compound  space group  system  method  remark  result
HLuSeTe  Pm  -  r2SCAN  -  me* 0.72 m_e
LaNaOSe  P4/nmm  -  SevenNet-l3i5 (machine-learned potential)  -  volume per atom 21.4 Å³/atom
Au2BaMgSi2  P-3m1  -  MACE-MPA-0 (machine-learned potential)  -  wavenumber of the lowest-lying optical phonon at the Brillouin zone centre (negative if imaginary) 52.76 cm^-1
BaO3Y2  C2/m  -  HSE06  -  enthalpy of formation -2.81 eV per atom
Hf2PtTi3  R-3m  -  PET-OMAD-S (machine-learned potential)  -  enthalpy of formation -0.43 eV per atom
LaAuInGa2  C2  -  HSE06  -  calculated band gap Eg 0.00 eV
LiNbOsPb  F-43m  -  MS2  -  enthalpy of formation -0.04 eV per atom
LaPt2Zn2  P4/mmm  -  PBEsol  without LO-TO splitting  top zone-centre optical mode 237 cm^-1
Ta2CN  P3m1  -2% biaxial strain in the (0001) plane  PBEsol  without LO-TO splitting  top zone-centre optical mode 711 cm^-1
Al2Cd2Se6Zn  P1  -  r2SCAN  -  mean Cd–neighbor distance (4 nearest neighbors) 2.640 Å
ZrGaGe2  I4/mmm  -  PET-OMAD-S (machine-learned potential)  -  C44 26.78 GPa; Voigt-Reuss-Hill Poisson ratio ν_VRH 0.326; polycrystalline longitudinal elastic wave velocity vl 4.637 km/s; isotropic aggregate VS 2.357 km/s; Debye temperature derived from elastic moduli 305.0 K
RuZn2Zr  P4/mmm  at the lattice parameters of ZrRuAu2  r2SCAN  -  ρ0 × λ (∥ c) 13.14 10⁻¹⁶ Ω m²
A15 GeV3  Pm-3n  -  r2SCAN+SOC  -  N(E) within ~0.2 eV of EF 1.409 states/eV per atom
AsCu2Ni2P  P4mm  -  r2SCAN  -  ρ0 × λ (∥ c) 9.364 10⁻¹⁶ Ω m²
K2NaIrF6  Fm-3m  -  PBEsol  -  calculated smallest direct gap 2.229 eV
KLa2NbO6  C2/m  under biaxial strain of +2% in the (001) plane  HSE06  -  wavenumber of the lowest-lying optical phonon at the Brillouin zone centre (negative if imaginary) 81.85 cm^-1
As2BaPt  Cmcm  -  PBEsol  -  enthalpy of formation -0.89 eV per atom
CaF8Y2  C2/m  -  B3LYP  -  calculated band gap Eg 9.35 eV
ordered Mg0.5Hg0.5S  I4_1/amd  -  PBEsol  -  volume per atom 19.2 Å³/atom
AuCuPdSn  P-1  -  PBEsol  -  N(E) within ~0.4 eV of EF 0.424 states/eV per atom; maximum phonon frequency at Γ (simulation cell) 187.5 cm^-1
CaMg3Se4  Cm  -3.6% strain applied along the [010] axis  vdW-DF3-opt1  -  volume per atom 27.7 Å³/atom
Sr2Se5S  P1  -  PBEsol  -  directionally averaged hole effective mass (harmonic mean) 0.196 m_e; G_VRH 12.72 GPa; E_VRH 33.81 GPa; maximum phonon frequency at Γ (simulation cell) 353.1 cm^-1; SrSe3–SrS3 mixing energy (Pc endmembers as reference) 21.93 meV per atom; Voigt-Reuss-Hill Poisson ratio ν_VRH 0.329
Pb4Se3Te  Cmmm  -  HSE06  -  enthalpy of formation -0.56 eV per atom
MoO6Ra2Y  Fm-3m  -  GAM  -  N(E) within ~0.2 eV of EF 0.457 states/eV per atom; G_VRH 72.10 GPa; E_VRH 181.8 GPa; C11 228.0 GPa; C12 75.95 GPa; C44 69.61 GPa